First-principles data

[HSE06-D3(BJ)//r2SCAN+rVV10] (101) face of α-cristobalite (SiO2) bearing 4.9 chlorine atoms per square nanometer, reaction Ru(tmm)(CO)3 → Ru(tmm)(CO)2* + CO (Ru(tmm)(CO)3 = tricarbonyl(trimethylenemethane)ruthenium), supercell area of 1.63 nm² (remark: r2SCAN+rVV10 missed its lab check on barriers): activation barrier relative to the adsorbed state = 1.82 eV, E_TS relative to the separated reactants = 1.32 eV
[RPBE//r2SCAN+rVV10] clean Si(001)-2×1, reaction InCl3(g) → InCl2* + Cl* (dissociative adsorption; the two halves go to neighbouring atoms of two dimers in one row) at whichever two nearby dimer atoms give the lowest path (bare Si and bare Si), 2.36 nm² cell (remark: r2SCAN+rVV10 missed its lab check on barriers; a barrierless path may exist; a higher saddle may lie on the way; a lower path may exist; a spin crossing wasn't calculated; a state with two lone dangling bonds may have a lower, spin-polarized form; other bonds change too; the path was followed in a higher electronic state; the saddle covers only a later part of the step; the saddle may be that of another motion): E_a (relative to the path's starting point) = -0.03 eV, E_TS relative to separated reactants = -2.08 eV, barrier for the reverse reaction = 0.33 eV